SnGeSi2O8 (space group C2) was studied in DFT-PBEsol, where its electron effective mass m* equals 0.60 m_e.